First-principles data

rVV10 gives TiNb₂Cd in P4₂/mmc (remark: doubtful: it includes the strain energy of another functional's geometry) an E_f of 0.16 eV atom⁻¹.
DFT (PBEsol) gives ZrMnCoSn in F4̄3m (remark: doubtful: the cells may be in different spin or electronic states, so their differences needn't come from the stated change) an E_f of -0.25 eV atom⁻¹.
DFT (PBEsol) gives CoCu2Al2 in Imm2 an E_f of -0.15 eV atom⁻¹.
hybrid DFT (HSE06) gives Sr4Ag4AsPBi2 in P3m1 (2 + 2 superlattice) (remark: doubtful: it includes the strain energy of another functional's geometry) an E_f of -0.73 eV atom⁻¹.